DFT results

Formula & Space group & System & Method & Remark & Result \\
\hline
Mg$_6$Cu$_{16}$Si$_7$ & Fm$\bar{3}$m, cubic & neutral Si-site vacancy, Wyckoff position 4a at (0, 0, 0), Si-rich limit & r2SCAN & ends as Cu on Si's site beside a vacancy of Cu & defect formation energy (no ionic relaxation) 1.91 eV; Δμ$_{tot}$ 0.0 μB \\
TlGdSe$_2$ & R$\bar{3}$m, rhombohedral & neutral Se-site vacancy, Se-rich growth conditions & r2SCAN+rVV10 & - & defect formation energy (no ionic relaxation) 4.59 eV; Δμ$_{tot}$ 0.0 μB \\
Ti$_5$Si$_4$ & Pnma, orthorhombic & neutral Si-site vacancy, 4c site (0.04, 0.25, 0.39), under Si-rich conditions & r2SCAN & - & defect formation energy (no ionic relaxation) 3.42 eV; Δμ$_{tot}$ 0.0 μB \\
Tb$_5$Ru$_{19}$P$_{12}$ & P$\bar{6}$2m, hexagonal & neutral P-site vacancy, 3f site (0.81, 0, 0), under P-rich conditions & r2SCAN & - & defect formation energy (no ionic relaxation) 5.40 eV; net magnetic moment change without the 4f contribution 0.0 μB \\